Simulation summary

formula, space group, system, experiment, method, remark, result
Ca2Al3As3, #99, -, -, SevenNet-0 (machine-learned potential), -, bulk modulus B_0 51 GPa
InAlAsSb, #25, -, -, PBE, -, volume per atom 30 Å^3/atom
InAlO3, #221, at a pressure of 2 GPa, -, LDA, -, calculated energy band gap 0.0 eV
Sn3PbO4, -, sheet, -, PBEsol, doubtful, electron affinity χ 2.7 eV
In2Ga3TiSb6, #25, -, -, PBEsol, -, volume per atom 31 Å^3/atom
ordered SnS1.5Se0.5, #44, uniaxial [100] strain of +2.4%, -, LDA, -, calculated min. direct gap 0.749 eV
Ti4Al2CN, #164, -, -, AM05, -, density of states at the Fermi level 0.498 states/eV per atom
Li2TaPO6, R-3, -, -, SevenNet-0 (machine-learned potential), -, softest optical mode frequency at q = 0 (negative if unstable) 125.0 cm-1
CdHgSTe, #156, uniaxial [0001] strain of +2.4%, -, PBEsol, -, lattice constant a 4.323 Å; lattice constant c 7.340 Å; crystallographic density D_x 6.608 g/cc; average nearest-neighbor distance ⟨d_NN⟩ 2.622 Å; shortest Te–X distance (X in the first shell) 2.775 Å; maximum first-shell Te–neighbour separation r_max 2.841 Å
MgH4ZnO4, #10, -, -, GW (G₀W₀@PBE), -, calculated energy band gap 5.6 eV
ordered Cd0.5Zn0.5O, #156, ε_biax = +0.75% in the (10-10) plane, -, SevenNet-l3i5 (machine-learned potential), -, total energy per atom referenced to zero strain 0.713 meV/atom; avg. in-plane stress (+ = tension) 1.044 GPa
wurtzite aluminum arsenide, -, -, AlAs (F-43m): smallest direct gap = 3.02 eV (300 K), GW (G₀W₀@PBE), -, calculated min. direct gap 2.461 eV